First-principles data

SnCl4·(CH3)3CNH2 adduct preceding gas-phase protolysis to Sn((CH3)3CNH)Cl3 and HCl, 2S+1 = 1
functional: ωB97X-D3(BJ)
H–Cl separation for the bond created by the reaction: 2.62 Å
H–Cl Mayer BO (bond made in the reaction): 0.02

Co diffusion along the coincidence-site-lattice interface between Cu(111) and N-terminated WC-structured TaN(0001), 4:3 coincidence cell, rotation angle 30°, TaN strained by -0.6% and -0.6%
functional: DFT (PBEsol)
remark: the same calculation in r2SCAN missed its lab check; an idealized interface
activation energy Q for diffusion parallel to [-101], incl. any defect formation: 1.59 eV
activation energy Q for diffusion parallel to [1-21], incl. any defect formation: 1.59 eV
minimum activation energy over directions, referenced to bulk diffusion: -0.77 eV
difference between grain-boundary and bulk activation energies plus segregation energy (lowest-barrier direction): -1.25 eV

SiHCl3 adsorbed on hydroxylated wurtzite ZnO(0001) with 5.6 bridging OH per nm², coverage 0.92 per nm², reacted: split into SiHCl2 (on O) and Cl (on Zn), 1 Si-Cl bond opened
functional: r²SCAN+rVV10
remark: not checked against measurements; the slab has an unscreened polarization field; other products may be lower
adsorption energy with surface reaction, referenced to the gas-phase molecule (exothermic negative): -3.30 eV

a-InZnO (In:Zn = 1:2), O atom (bonded to 2 In and 2 Zn; 3.79 Å from the defect) at two interstitial H from a split H2 (charge 0; as one H on metal and a hydroxyl; the metals nearest to either H are Zn at 1.6 Å, Zn at 2.4 Å, Zn at 2.4 Å, Zn at 2.5 Å and In at 2.6 Å)
functional: LAK on r²SCAN geometries
remark: such values missed their lab check; a learned potential made the glass
¹⁷O C_Q: -1.24 MHz

TaSi2 [No. 180], C40 structure, (0001)[01-10] shear, all other stress components relaxed
functional: DFT (r2SCAN)
strain energy at 1.4% shear strain: 1.3 meV atom⁻¹
strain energy at 3.5% shear strain: 8.3 meV atom⁻¹
strain energy at 7% shear strain: 32.7 meV atom⁻¹
strain energy at 10.5% shear strain: 72.5 meV atom⁻¹
strain energy at 14% shear strain: 125.5 meV atom⁻¹
strain energy at 17.5% shear strain: 188.5 meV atom⁻¹

reaction Ir(EtCp)(CO)2* → Ir(CO)2* + (EtCp)* on Ir(111) precovered with 7.4 O per nm², slab cell with a surface area of 1.61 nm²
functional: r²SCAN+rVV10//rev-vdW-DF2
remark: the same calculation in rev-vdW-DF2 missed its lab check on clean surfaces' barriers
ETS − EIS, with the adsorbed reactant as initial state: 0.43 eV
energy of the activated complex relative to the reactant in the gas phase: -2.19 eV
transition-state energy relative to that on the clean surface, both referenced to the gas phase: 1.61 eV

Zn on Hf's site near the interface of amorphous HfO2 on amorphous InGaZnO4, 5.5 Å into the amorphous HfO2 from interface 2, at a site bonded to 7 O
functional: TASK
remark: one site in one model; involves a charge at which the stack's own anions bond to each other; the same calculation in HSE06 missed its lab check
(0/-2) charge transition level above the a-InGaZnO4 VBM: 0.73 eV

In in place of one Ni atom 3.4 Å below the ferromagnetic Ni(100) surface
functional: r²SCAN+rVV10 on rescaled rev-vdW-DF2 geometries
remark: the same calculation in rev-vdW-DF2 missed its lab check on pure metals
In_Ni defect formation energy with chemical potentials from gas-phase InH3 minus 3/2 H2 for In and the ferromagnetic elemental solid for Ni: -1.67 eV
impurity segregation energy, E(this site) − E(same site type 5.2 Å deep): -0.01 eV

clean AlN(10-10), ordered monolayer of the amine C6H7N (R-NH2 → RNH2*, R = phenyl), Γ = 2.59 molecules nm⁻², 2/cell
functional: BEEF-vdW on rev-vdW-DF2 geometries
remark: this kind of calculation missed its lab check; such changes were mostly too negative; protons moved, so the layer isn't quite the equation's product
work function change upon coating (vacuum level shift, no band bending): -0.75 eV

OH⁻-mediated Hf–O bond scission in the HfO2 model cluster Hf(OH)3-OHf(OH)3 in water, explicit solvation by 4 extra waters, 1 molar etchant, hydrolytic mechanism
functional: LC-ωPBE-D3(BJ)/SMD//B3LYP-D4
remark: this method missed its lab check; includes the metal's uptake of water; the metal may hold too few waters; forms with a further bridge, which can be much lower, were left out
ΔG(separated reactants → reactant complex) at 25 °C: -152.2 kJ/mol
ΔG‡ (Hf–O cleavage, 25 °C, vs. separated reactants): -93.7 kJ/mol
Gibbs free energy of the product complex relative to the separated reactants at 25 °C: -131.9 kJ/mol

amorphous multicomponent oxide with In, Ga and Zn cations in a mole ratio of 4:1:1, In atom (bonded to 6 O at 2.03 to 2.39 Å), no defects, quench #6
functional: r²SCAN with semicore states
remark: such values missed their lab check, which had only other elements; a learned potential made the glass
QCC C_Q for In-115: -384 MHz

pre-reactive complex in the gas-phase insertion reaction of SiCl(CH3)3 with GeH2 to give CH3Si(CH3)2GeH2Cl, 2S+1 = 1
functional: ωB97X-D3(BJ)
molar entropy at 298 K and 1 bar referenced to the isolated reactants: -130.7 J/(mol K)
q_Hirshfeld (first reactant fragment): 0.19 e

CuAu-I GaAlAs2, iridium substitutional on gallium, alloy with ordered site occupancies
functional: DD-RSH-CAM
ZPL for capture of a valence-band hole (initial charge state -1): 1.02 eV
relaxation energy for hole capture in charge state -1: 0.16 eV
mean phonon energy of the q → q + 1 hole-capture transition with q = -1: 31 meV
lower bound on the Huang–Rhys factor S for hole capture in charge state -1: 5.1
classical energy barrier for hole capture by multiphonon emission at charge -1: 1.16 eV
PL band maximum ħω_max for radiative capture of a VBM hole in charge state -1: 0.86 eV

gas-phase dissociative electron attachment e⁻ + SbH(tBu)2 → Sb(tBu)2 + H⁻
functional: B2GP-PLYP-D3(BJ)//ωB97X-D3(BJ)
remark: not checked against measurements
thermodynamic threshold (T = 0 K): 2.25 eV

F-covered monoclinic ZrO2(-111), 18.0 F atoms/nm², reaction Zr(C2H5)2* + F* + Zn(C2H5)2(g) → Zr(C2H5)3* + ZnF(C2H5)(g) at a top Zr atom (originally bonded to 6 F; already out on the surface, 6.4 Å from its lattice site), rebuilt surface structure, A_cell = 1.33 nm²
functional: rev-vdW-DF2//r²SCAN+rVV10
remark: not checked against measurements; the last uptake includes an O atom's return to its site; the surface has many rebuilt forms, and lower ones may exist; the surface is metastable, as it has a lower form
reaction energy for uptake of the ligand: 1.15 eV

W(CH3)6/HCHO process for W, W(CH3)6(g) + 3 HCHO(g) → W(s) + 3 CO(g) + 6 CH4(g)
functional: r²SCAN+rVV10//rev-vdW-DF2
remark: this method missed its lab check, putting depositions too far uphill
reaction energy (electronic): -6.12 eV
ΔrG at 200 °C, pi = 1 bar for every gas: -9.26 eV
ΔrG at 300 °C, pi = 1 bar for every gas: -9.89 eV
ΔrG at 400 °C, pi = 1 bar for every gas: -10.51 eV

a-InZnO (In:Zn = 1:5), Zn atom (with a share of the trapped electrons; neighbours O at 1.92 and 1.98 Å; nearest metal Zn at 2.49 Å; 3.0 Å from the defect) at interstitial H (charge -1; as a hydroxyl; nearest metals Zn at 2.4 Å, Zn at 2.4 Å, Zn at 2.4 Å, Zn at 2.6 Å and Zn at 2.7 Å)
functional: LAK on r²SCAN geometries
remark: such values missed their lab check; a learned potential made the glass; metals trap two of the electrons, and in HSE06 such forms are almost never as stable as charge +1; includes a lasting rearrangement of the glass
electric quadrupole interaction constant C_Q(⁶⁷Zn): 45.1 MHz
electric field gradient asymmetry parameter: 0.65

one Cl atom on free-standing monolayer h-BN with a six-atom hole (one ring)
functional: r²SCAN+rVV10
remark: not checked against measurements; roughly relaxed, and needn't be a minimum or a saddle
ΔE vs free atom at the neck of the widest channel: -2.07 eV

Ta4N5 [I4/m], interstitial Ti
functional: PBEsol on r²SCAN geometries
remark: not checked against measurements
E_sol(Ti) vs. bulk Ti: -1.47 eV

O-covered Pd(111) at a coverage of 15.3 O atoms/nm², starting from the clean surface, reaction H2O(g) → O(surface) + H2(g), 0.79 nm² slab cell
functional: RPBE//r²SCAN+rVV10
remark: r2SCAN+rVV10 missed its lab check; a rebuilt layer, which a real surface needn't reach; its electronic state is in doubt; r2SCAN+rVV10's magnetism here may be an artefact
average reaction energy from zero to this coverage: 2.05 eV

clean Ge(001)-(2×1) surface, reaction Pb (adatom) + Ge (top layer) → Pb (top layer) + Ge (adatom) (an adatom's exchange into the top layer), in-plane supercell area 2.56 nm²
functional: rev-vdW-DF2//r²SCAN+rVV10
remark: not checked against measurements
Ea: 1.11 eV
reverse reaction barrier: 0.90 eV

amorphous multicomponent oxide with In, Ga and Zn cations in a mole ratio of 3:2:1, O atom (neighbours Ga at 1.79 Å (which has 4 O), Zn at 2.01 Å (5 O), In at 2.06 Å (5 O)), no defects, quench #6, broadening = 1 eV, energy calibrated to expt. ZnO peak
functional: r²SCAN with half a core hole
remark: not checked against measurements; a learned potential made the glass
peak absorption cross section at the oxygen K edge (1st peak out of 3): 0.91 Mb
X-ray absorption cross-section σ at the 2nd of 3 O K-edge peaks: 1.09 Mb
O K-edge absorption cross section at the 3rd of 3 peaks: 0.46 Mb

a-InZnO (In:Zn = 2:1), In atom (with a share of the trapped electrons; neighbours O at 2.20, 2.26, 2.30 and 2.53 Å; nearest metal Zn at 2.80 Å; 2.45 Å from the defect) at interstitial H (charge -1; as a hydroxyl; nearest metals In at 2.4 Å, In at 2.7 Å, In at 2.7 Å, In at 2.8 Å and Zn at 2.8 Å)
functional: DFT (r2SCAN)
remark: not checked against measurements; a learned potential made the glass; the structure isn't a minimum in HSE06; it may ionize in a larger cell; metals trap two of the electrons, and in HSE06 such forms are almost never as stable as charge +1; without the cell's charged background, about 0.2 eV higher per unit of positive charge; with the core hole its sign may differ
In 1s binding energy shift in the initial-state approximation, relative to the In mean in the pristine film: 0.51 eV
In 1s binding energy shift in the initial-state approximation, relative to the same atom without the defect: 0.48 eV

InGaZnO4 (amorphous, quench rate = 270 K/ps), Zn atom (bonded to 4 O; 3.95 Å from the defect) at an O vacancy with one H 4.0 Å away (charge -1; as H on metal; the missing O was bonded to 2 In and 1 Ga; the metals nearest to the vacant site are Zn at 1.7 Å, In at 2.0 Å, In at 2.5 Å, Zn at 3.0 Å and Ga at 3.5 Å)
functional: LAK on r²SCAN geometries
remark: such values missed their lab check; a learned potential made the glass; it may ionize in a larger cell; metals trap two of the electrons, and in HSE06 such forms are almost never as stable as charge +1
electric quadrupole interaction constant C_Q(⁶⁷Zn): 28.2 MHz

amorphous Si2N2O with 1.7 NH2, 3.4 OH and 3.4 NH per nm², band of the antisymmetric Si-N stretch of NH bonded to two Si (mixed with the Si-N stretch of NH2 bonded to Si; 3 modes per cell), 1.2 nm² cell
functional: r²SCAN+rVV10
remark: one small patch, and a learned potential made the glass
average length of the bonds undergoing the stretching vibration: 1.716 Å
axial component of the bond's Cartesian interatomic force constant: 19.7 eV/Å²
portion of the band attributable to the stated motion: 41 %

aminated monoclinic HfO2(001) (bridging NH2: 3.8 nm⁻², bridging OH: 3.8 nm⁻²), surface Hf atom (bonded to 6 O, and to O of the adsorbate; 1.6 Å below the adsorbate-free surface's top heavy atom) beside reacted HCOOH (split into CHO2 (on Hf) and H (on N)), adsorbed at an areal density of 0.95/nm²
functional: HSE06 ΔSCF on r²SCAN+rVV10 geometries
remark: its lab check passed, but had no case like this; the surface is metastable, as it has a lower form; other products may be lower; less sure for a transition metal in a compound
XPS chemical shift of Hf 4f7/2 from the substrate component: 0.12 eV

cubic In2O3, pair made of a molybdenum substitutional on indium and an aluminum substitutional on indium, lowest-energy configuration for each charge state
functional: DD-r²SCAN
remark: the supercell may bias an open shell's anisotropy; not checked against measurements
lowest of the three principal elastic dipole components, charge +1, Fermi level pinned to the VBM (positive = lattice dilation): -19.2 eV
median eigenvalue of Pij for q = +1 and EF = Ev (positive = lattice expansion): -16.8 eV
most positive principal value of the elastic dipole tensor for charge state +1, Fermi level pinned at the VBM (positive for an expansive defect): -15.6 eV

Ta diffusion along the Σ5 (001) twist grain boundary in fcc Rh
functional: DFT (r2SCAN)
remark: this method missed its lab check
Em of the Ta–vacancy complex on Rh sites, ∥ [310]: 0.72 eV
Em of the Ta–vacancy complex on Rh sites, ∥ [-130]: 0.72 eV

a Ga vacancy near the interface of Al2O3 on Ga-terminated GaAs(001), 0.1 Å into the GaAs from interface 1, the upper cation-terminated (001) face of GaAs against Al2O3, at a site bonded to 2 As + 3 O, Fermi level at the VBM of GaAs, against α-Ga
functional: HISS
remark: one site in one model; includes a wider rearrangement of the stack; the defect moves or rebonds away from this site; not converged with the cell's size; a hybrid's energy for a metal is a doubtful reference; not checked against measurements
ΔEf, charge state +1: 2.76 eV

free-standing ZrO2 slab (parent phase: monoclinic P21/c, orientation: (001), cation layers: 6), 2×1 cell, bare, 1 Nb on Zr sites and 1 N on O sites per 54 Å² cell, dopants in the second cation layer
functional: r²SCAN+rVV10
remark: this method missed its lab check
Nb segregation energy relative to the central layer of the film, negative for favorable segregation: -0.161 eV per Nb

gaseous RuBr(CO)2, name: bromodicarbonylruthenium
functional: binary-encounter-Bethe (BEB) theory on G0W0 levels//ωB97X-D3(BJ)
remark: not checked against measurements
σ_ion (total, electron impact, 10 eV): 0.136 Å²
σ_ion (total, electron impact, 12 eV): 1.16 Å²
σ_ion (total, electron impact, 15 eV): 3.12 Å²
σ_ion (total, electron impact, 20 eV): 6.26 Å²
σ_ion (total, electron impact, 30 eV): 11.0 Å²
σ_ion (total, electron impact, 50 eV): 14.8 Å²

bare Mo(110), gain peak (mostly the antisymmetric deformation of CH3 bonded to C; the lower in wavenumber of 2 such) in the infrared difference spectrum (after less before, reacting groups only, field normal to the surface, 20 cm-1 line width) of the step SiH3(NiPr2) → SiH3* + NiPr2*, 1.1 nm² cell
functional: r²SCAN+rVV10
remark: such values missed their lab check in r2SCAN+rVV10; the product may have lower forms
harmonic frequency: 1444 cm⁻¹